First-principles data

According to LDA, the (0 0 1) Zr5Te4 surface [I4/m, No. 87] (5.7 Å film) has a WF of 3.61 eV.
At the HSE12s level, the (0 1 0) Ca3Mg2In3 surface [Immm, No. 71] (4.9 Å film) shows a WF of 2.60 eV.
According to r2SCAN+SOC, the (1 0 0) LaPdGeN surface [P4/nmm, No. 129] (5.9 Å film) has a WF of 3.00 eV.
According to SCAN+rVV10, the (11-20) ordered ScP0.5As0.5 surface [R-3m, No. 166] (5.6 Å film) has a WF of 4.35 eV.
According to HSE06, the (1 1 0) WVO4 surface [I41md, No. 109] (7.1 Å film) has a WF of 5.00 eV.
At the vdW-DF-C09 level, the (0 0 1) NbV2Ga2 surface [C2/m, No. 12] (14.5 Å film) (remark: doubtful: the cells may be in different spin or electronic states, so their differences needn't come from the stated change) shows a WF of 3.26 eV.
According to HISS, a (001)-oriented film of Sr3AgIn (about 11 Å thick ({110} on the underlying tetragonal axes), with Tl for the outermost In) has a WF of 2.97 eV.
According to PBEsol, the (0 0 1) Ti2NbPd8 surface [C2/m, No. 12] (12.0 Å film) has a WF of 4.13 eV.